Ta3RuPt2 in Pmma by DFT (r2SCAN) → average QTAIM charge of Ta 1.16 e, average QTAIM charge of Ru -0.94 e, average QTAIM charge of Pt -1.27 e
ScHf5Zr2 in Fmm2 by DFT (r2SCAN) → density of states at the Fermi energy including spin-orbit interaction 0.63 per eV per atom, cohesive energy with SOC 5.66 eV/atom
Tb6Br7 in C2/m by r2SCAN+rVV10 → E_f -1.53 eV/atom
Cu3Pd3S8 in R-3m by hybrid DFT (HSE06) → magnitude of the largest Cu magnetic moment within atomic spheres 0.52 Bohr magnetons
Hf6GeAs3P2 in C2/m by DFT (r2SCAN) → E_f -1.13 eV/atom
La2Mg12Pt7 in P-6 by DFT (r2SCAN) → theoretical band-gap energy (incl. SOC) 0.00 eV
Pd2CuZn6 in P6/mmm by DFT (r2SCAN) → ε′(633 nm) -10, imaginary part of the relative permittivity at 633 nm 11
Pt5InSi in P4/mmm by DFT (r2SCAN) → elastic tensor component C11 302 GPa, elastic tensor component C12 214 GPa, elastic tensor component C13 162 GPa, elastic tensor component C33 316 GPa, elastic tensor component C44 72.5 GPa, elastic tensor component C66 122 GPa